LDA predicts that a (010) film of Y6N5F (about 10 Å thick ({110} on the underlying cubic axes)) has a N(E) within ~0.2 eV of EF of 0.285 states/eV per atom.
r2SCAN gives the (1 0 0) facet of Pt4Pd4Bi (No. 139) (thickness t = 8.5 Å) (remark: doubtful: the average over energy may be far from the value at the Fermi level itself, and can even change the other way) a N(E) within ~0.2 eV of EF of 1.024 states/eV per atom.
r2SCAN predicts that the (0 1 0) facet of Hf3Ti2C2N3 (No. 44) (thickness t = 4.5 Å) (remark: doubtful) has a N(E) within ~0.2 eV of EF of 0.321 states/eV per atom.
HSE06 predicts that the (1 1 0) facet of Sc6As2S (No. 12) (thickness t = 14.1 Å) has a N(E) within ~0.2 eV of EF of 0.742 states/eV per atom.
r²SCAN+rVV10 gives the (001) surface of RuIr (Pmma) (14.1 Å film) a N(E) within ~0.2 eV of EF of 1.002 states/eV per atom.
PBEsol predicts that a slab model of the (100) surface of YNi2Sb2 (thickness: approx. 9 Å, indexing: ordered cell, substitution: Fe for outermost Ni) has a N(E) within ~0.2 eV of EF of 0.707 states/eV per atom, a spin polarisation in the vicinity of the Fermi level of -25.33 % and a largest on-site spin moment of 2.389 μ_B.
PBEsol+SOC gives TiMnRh2 (No. 123) a N(E) within ~0.2 eV of EF of 0.372 states/eV per atom, a largest on-site spin moment of 3.772 μ_B and a maximum absolute local orbital moment of 0.015 μ_B.
PBEsol predicts that the (11-20) facet of Sc2InSe (No. 166) (thickness t = 5.4 Å) has a N(E) within ~0.2 eV of EF of 0.856 states/eV per atom.
HSE06 gives the (1 0 1) facet of Ti3WIr2 (No. 123) (thickness t = 8.8 Å) a N(E) within ~0.2 eV of EF of 0.549 states/eV per atom.
r2SCAN predicts that the (1 0 0) facet of Fe4Co3Pd (No. 139) (thickness t = 5.8 Å) has a N(E) within ~0.2 eV of EF of 0.512 states/eV per atom, a spin polarisation in the vicinity of the Fermi level of -65.75 % and a largest on-site spin moment of 3.274 μ_B.
PBEsol predicts that the (1 0 0) facet of BaMnPF (No. 129) (thickness t = 5.9 Å) has a N(E) within ~0.2 eV of EF of 0.321 states/eV per atom, a spin polarisation in the vicinity of the Fermi level of -29.11 % and a largest on-site spin moment of 2.143 μ_B.
r2SCAN predicts that the (010) surface of Pd2In (Pnma) (8.4 Å film) has a N(E) within ~0.2 eV of EF of 0.405 states/eV per atom.
PBEsol gives the (0 0 1) facet of MnIr4 (No. 87) (thickness t = 7.6 Å) (remark: not the ground state) a N(E) within ~0.2 eV of EF of 1.278 states/eV per atom, a spin polarisation in the vicinity of the Fermi level of 13.63 % and a largest on-site spin moment of 3.575 μ_B.
r2SCAN predicts that the (0 0 1) facet of Ba2GaSe (No. 63) (thickness t = 9.1 Å) has a N(E) within ~0.2 eV of EF of 0.345 states/eV per atom.
LDA gives a sheet of CoRe2O8 (P-3m1) (1 layer) a N(E) within ~0.2 eV of EF of 0.494 states/eV per atom, a spin polarisation in the vicinity of the Fermi level of -100 % and a largest on-site spin moment of 2.495 μ_B.
HSE12s gives the (110) surface of Ir4CoAl5 (P4/mmm) (4.2 Å film) a N(E) within ~0.2 eV of EF of 0.397 states/eV per atom, a spin polarisation in the vicinity of the Fermi level of 10.45 % and a largest on-site spin moment of 1.839 μ_B.
BLYP predicts that the (1 1 1) facet of L12 TiAl3 (thickness t = 9.1 Å) has a N(E) within ~0.2 eV of EF of 0.405 states/eV per atom.
r2SCAN predicts that the (0 0 1) facet of Ti2Mo (No. 139) (thickness t = 14.1 Å) has a N(E) within ~0.2 eV of EF of 1.520 states/eV per atom.
PBEsol predicts that the (11-20) surface of Zr3TiAs4 (P3m1) (5.6 Å film) has a N(E) within ~0.2 eV of EF of 0.544 states/eV per atom.
PBEsol predicts that EuOBr (No. 129) has a N(E) within ~0.2 eV of EF of 1.838 states/eV per atom, a spin polarisation in the vicinity of the Fermi level of 100 % and a largest on-site spin moment of 6.094 μ_B.
HSE06 gives the (1 1 0) facet of Hf5NbRh4 (No. 123) (thickness t = 9.3 Å) a N(E) within ~0.2 eV of EF of 0.534 states/eV per atom.
PBEsol predicts that the (1 1 0) facet of PdCuAl2 (No. 225) (thickness t = 12.7 Å) has a N(E) within ~0.2 eV of EF of 0.294 states/eV per atom.
HSE03 predicts that a (110) film of HgTl (about 11 Å thick, with Mg for the outermost Hg) (remark: doubtful) has a N(E) within ~0.2 eV of EF of 0.428 states/eV per atom.
r2SCAN gives the (0 1 0) facet of Ru2CoNiGe4 (No. 8) (thickness t = 3.7 Å) a N(E) within ~0.2 eV of EF of 0.975 states/eV per atom.